Simulation summary

Calculations on In4GaScP6 (space group Pmm2, #25) with rSCAN yield a me* of 0.19 m₀.